Computed values

MgZnBr4 [Cmcm, #63] by hybrid DFT (HSE06) => calculated least direct gap 4.06 eV
Ba3Lu2Sc2O9 [R-3], temperature: 300 by Boltzmann equation in PET-MAD, on a structure that the potential relaxed and DFT didn't => share of the lattice thermal conductivity that is tunnelling between modes at 300 K by the Boltzmann equation in a learned potential 21.39 %, share of the heat-carrying phonons' scattering that is by four-phonon collisions at 300 K by the Boltzmann equation in a learned potential 12.5 %, free path beyond which half of the heat is carried at 300 K by the Boltzmann equation in a learned potential 13.7 nm, lattice thermal conductivity along a at 300 K by the Boltzmann equation in a learned potential 2.01 W/(m K), lattice thermal conductivity along b at 300 K by the Boltzmann equation in a learned potential 2.01 W/(m K), lattice thermal conductivity along c at 300 K by the Boltzmann equation in a learned potential 2.49 W/(m K)
Na3WSb3Te2O18 [P321, #150] by r2SCAN+rVV10 => bulk modulus 116 GPa
NaRhGeO4 [Pmmn, #59] by DFT (r2SCAN) => density 5.15 g/cm³, energy above competing phases -7 meV/atom, cohesive energy 4.67 eV/atom
Zn5O8H8Br6 [P-1, #2] by evGW0 => calculated band gap 3.48 eV
TlCuO [I-4m2], temperature: 300 by Boltzmann equation in r2SCAN+U => mean width of the phonons, as a share of their frequency, at 300 K by the Boltzmann equation in r2SCAN+U 8.78 %
Mg4VO5 [R-3m, #166] by r2SCAN+U => Young's modulus 310 GPa
Cu5Zn4Al [R-3m, #166] by phonons alone in r2SCAN, at 300 K => mean free path of electrons at 300 K in r2SCAN 19.4 nm
ZnIn2GeN4 [I-4, #82] by r2SCAN+rVV10 => energy of formation -0.24 eV per atom
Mg4SnW2O12 [R-3, #148] by r2SCAN, of the electrons alone, at long wavelengths => birefringence 0.043, refractive index 2.090
AgIn5S8 [F-43m, #216] by r2SCAN+rVV10 => density 4.90 g/cm³, energy above competing phases -20 meV/atom, cohesive energy 3.64 eV/atom [observed: AgIn5S8 (spinel, Fd-3m): density = 4.85 g/cm³ (experimental, not X-ray)]
Ti4NbN5 [C2/m] by DFT (r2SCAN) => density 6.05 g/cm³, energy above competing phases 41 meV/atom, cohesive energy 6.68 eV/atom, states at Fermi level 0.41 per eV per atom
KBaTiTaO6 [R3m, #160] by DFT (r2SCAN) => net moment 0.00 μB per atom
MgCd3Te4 [Amm2, #38] by ensemble Monte Carlo (on r2SCAN's valleys corrected by HSE06) => mean velocity of electrons over their first 50 nm at 100 kV/cm 3.71 10⁷ cm/s, drift velocity of electrons at 100 kV/cm 0.68 10⁷ cm/s
InAl4N5 [P21], (100) surface by r2SCAN+rVV10 => ionization potential 5.45 eV
Fe3Ni [P4/mmm] by DFT (r2SCAN) => density 8.11 g/cm³, energy above competing phases 25 meV/atom, states at Fermi level 0.56 per eV per atom
LiAl2TaN4 [Pmn2_1, #31] by DFT (r2SCAN) => hydrostatic piezoelectric coefficient 3.1 pC/N, least principal strain coefficient in a field along the polar axis -3.4 pC/N, largest piezoelectric shear coefficient 10.2 pC/N, largest coupling of a shear thickness vibration 7.6 %, sensing figure of a clamped film 9.2 GV/m
CsTaAs2(100) surface [I-42d, #122] by DFT (r2SCAN) => surface energy 0.71 J/m²
Be2TeSe [I-42d, #122], carriers: holes by full matrix elements in PBEsol, on HSE06's bands => hole mobility from full matrix elements 440 cm²/(V s)
HgAl2SiAs4 [I-4, #82] by G0W0 with spin-orbit coupling => calculated band gap 1.53 eV
LiAg2Sb [I4/mmm] by DFT-PBEsol => bulk modulus 72 GPa
Hf2O3Se [P2_1, #4] by DD-RSH-CAM with spin-orbit coupling => calculated excess of the least direct gap over the band gap by DD-RSH-CAM 0.14 eV
D022 HfAl3, spin-orbit: if heavy by the Boltzmann equation for a metal (r2SCAN, scaled by Ziman's formula, with PBEsol's spin-orbit correction) => phonon-limited resistivity at 77 K by Ziman's formula in r2SCAN, with any correction for spin-orbit coupling 1.07 μΩ cm
PaGeSb [P4/nmm, #129] by DFT-PBEsol => net moment 0.00 μB per atom